First-principles data

Formula  Symmetry  Case  Theory  Calculated VBM–CBM gap [eV]
La₂Hg₆SiGe  Amm2  on the lattice of La2Zn6SiGe  hybrid DFT (HSE06)  0.00
La₃Hg₃Bi₄  I4̄3d  on the lattice of La3Au3Bi4  DFT (PBEsol)  0.00
HgZn3S3Te  R3m  +0.8% biaxial strain in the (0001) plane  DFT (PBEsol)  0.00
Mn2Fe2Ni3  R3m  at 15 GPa  DFT (PBEsol)  0.00